Simulation summary

When Y solute at the Σ13 (510)/[001] symmetrical tilt grain boundary of bcc Mo (solute coverage of one atom per 0.76 nm²) is calculated with r2SCAN meta-GGA (remark: not checked against measurements), the free surface segregation energy E_seg (bulk Mo substitutional reference, most stable site on either fracture surface, exothermic negative) is -3.72 eV.